DFT results

[hybrid DFT (HSE06)] C8H8CuF6N4Sb (space group P-1): calculated band-gap energy = 2.95 eV
[DFT (r2SCAN)] Ir2 Mg6 Pd1 (space group P-3m1, no. 164): spectral width of the hyperbolic regime = 0.00 eV, avg. Im ε_inter for λ from 800 to 2500 nm = 38